* amorphous indium gallium zinc oxide with an atomic ratio of In:Ga:Zn = 1:3:6, 21 Ga atoms, quenched sample no. 6, free of defects: r2SCAN (remark: not checked against measurements; a learned potential made the glass) initial-state ΔBE(Ga 1s), avg. of the 19 atoms bonded to 4 O vs. avg. of all Ga 0.00 eV